DFT results

Compound; Case; Theory; Remark; Result
substitutional Ge on the Si site at the NiSi(010)/Si(001) interface; areal density 1.69 × 10¹⁴ cm⁻²; HSE; "an idealized interface; the same calculation in r2SCAN failed its lab check"; "electron barrier 0.67 eV; hole barrier 0.48 eV"
ML SnS2 supported on Cd(10-10); -; r2SCAN+rVV10; -; change of vacuum level on adding the sheet 0.956 eV
NiSi2 on BP(110); -; r²SCAN; -; interface energy 1.43 J/m²
Cmcm BaPdS2(110) on P63mc InN(11-20); -; r2SCAN+rVV10 with HSE06 band edges; -; "valence offset (film less substrate) 0.24 eV; conduction offset (film less substrate) 0.76 eV"